DFT results

[r²SCAN] Cd2ZnS2Te in P3m1, (11-20) surface, 8.3 Å film: electron affinity = 3.92 eV
[AM05] ScIn2N3(11-20) in P3m1, trigonal, 3.5 Å thick layer: electron affinity = 2.67 eV
[HSE] PdF4(100) in Fdd2, orthorhombic, 13.8 Å thick layer: electron affinity = 8.56 eV
[r²SCAN] imiterite (Ag2HgS2) in P21/c, (010) surface, 11.8 Å film: electron affinity = 4.65 eV
[TM] InGaAl2O6(001) in C2/c, monoclinic, 5.2 Å thick layer: electron affinity = 5.09 eV
[HISS] NaSnF2Cl(010) in P21/m, monoclinic, 9.9 Å thick layer: electron affinity = 1.46 eV
[LDA] AgInSe2, (11-20) film, film thickness ~9 Å, plane indexed on the ordered lattice: electron affinity = 4.95 eV
[r²SCAN] NaRaIrH6(110) in F-43m, cubic, 8.4 Å thick layer (remark: doubtful: the cells may differ in a second way, such as a distortion that only some of them made, so their differences needn't come from the stated change): electron affinity = 1.33 eV
[r2SCAN+D3(BJ)] HfPt4S4Se6 in C2/m, monoclinic, sheet, 1L: electron affinity = 4.59 eV
[LDA] Cs2SnZn2Te4(010) in C2/m, monoclinic, 9.0 Å thick layer: electron affinity = 3.14 eV
[HSE] MgGeO3, (110) film, approx. thickness 8 Å, S instead of the outermost O: electron affinity = 4.82 eV
[r²SCAN] ZnMoO4, B substituting for Zn in a sheet, 1 in 6 (remark: doubtful): electron affinity = 4.88 eV
[HSE] Sr2PtH6 in Cmce, (110) surface, 7.7 Å film: electron affinity = 1.55 eV
[LDA] K2Li2SnTe4 in Fmm2, (110) surface, 13.0 Å film: electron affinity = 4.28 eV
[GGA-PBEsol] MgHN(110) in Ama2, orthorhombic, 5.3 Å thick layer: electron affinity = 2.72 eV
[HISS] Mo2N3(010) in Cm, monoclinic, 17.1 Å thick layer: electron affinity = 4.14 eV